crystal, symmetry, system, functional, remark, result
Bi3SbSeTe5, Pm, -, HSE06+D3, -, computed band gap 0.6 eV
Zn2SbNi3O8, R-3m, "Au substituting for Zn, 1 in 4", r2SCAN, not the ground state, substitution energy 4.8 eV
Ga4AlN2As3, R3m, -, PET-OMAD-S (machine-learned potential), without LO-TO splitting, top optical phonon 605 cm⁻¹
SrPdSb(100) surface, I4_1md, 4.5 Å film, LDA, -, work function 3.4 eV
ordered Ga0.75Al0.25P0.75As0.25, Pmm2, "indium atom occupying a gallium lattice site (site 3 of 3), 1 in 12", HSE06, -, computed widest gap near the Fermi level 2.042 eV; computed gap between filled and empty levels 2.042 eV
Cd2MnSbO6, C2/m, -, r2SCAN, not the ground state, lattice constant a 9.570 Å; lattice constant b 5.425 Å; lattice constant c 5.294 Å
NbCoTe2, P3m1, "nanosheet, 2 layers", PET-OMat-S+D3(BJ) (machine-learned potential), -, cleavage energy 0.6 J/m²
Ca6Mg5Al, C2/m, "tin atom occupying a magnesium lattice site (site 1 of 3), 1 in 10", r2SCAN, -, density of states within about 0.4 eV of the Fermi level 0.636 states/eV per atom